Calculated properties

## Cu2O(100) with 5.6×10¹⁴ cm⁻² bridging OH (copper native oxide model), reaction O-H* + AlMe3 → O-AlMe2* + CH4 (AlMe3 = trimethylaluminium), 1.43 nm² cell, gas at 10 Pa
transition-state theory on optB88-vdW//r²SCAN+rVV10 results
remark: not checked against measurements
kB T² d ln k_des/dT for the gaseous product at 250 °C: 0.19 eV
common logarithm of k_des in s⁻¹ for the volatile product at 250 °C: 11.1